First-principles data

Task: estimate the transition-state theory on r2SCAN+rVV10 result for H2 adsorbed on amorphous HfO2 (6.7 OH per nm²) after chemisorption of Ru(C6H6)(chd) as O-Ru(C6H6)(chd·H)* at O-H* sites, with no ligand released (A = 1.19 nm² per cell) (remark: not checked against measurements; one patch of a glass that a learned potential made).
Answer: Arrhenius activation energy of molecular desorption (250 °C) 0.04 eV, log10 of the prefactor of molecular desorption in s⁻¹ (250 °C) 12.8, log10 of the rate constant of molecular desorption in s⁻¹ (150 °C) 12.3, log10 of the rate constant of molecular desorption in s⁻¹ (250 °C) 12.4, log10 of the rate constant of molecular desorption in s⁻¹ (350 °C) 12.4 and log10 of the rate constant of molecular desorption in s⁻¹ (450 °C) 12.4